Task: estimate the r2SCAN+rVV10 result for orthorhombic BiCsPd₂ (Pmmn).
Answer: D(E_F) with spin-orbit interaction 0.47 per eV per atom

Q: What does r2SCAN give for tetragonal Ni₉Sb₂Zr (P4/mmm)?
A: The D(E_F) with spin-orbit interaction is 0.61 per eV per atom.

Q: What does r2SCAN give for tetragonal AgHf₂Zn₂ (P4/mbm)?
A: The D(E_F) with spin-orbit interaction is 0.52 per eV per atom.

Q: What does r2SCAN give for hexagonal Bi₃GeZr₅ (P6₃/mcm)?
A: The D(E_F) with spin-orbit interaction is 0.57 per eV per atom.